Computed values

[r²SCAN] Ag5AlF8 (I-4): mean Bader charge (Ag) = 0.75 e, mean Bader charge (Al) = 2.62 e, mean Bader charge (F) = -0.80 e
[r²SCAN] CoIn2 (P4/mmm): resistivity times mean free path along worst axis = 15.7 ×10⁻¹⁶ Ω m², spin polarisation of current = 0.0 %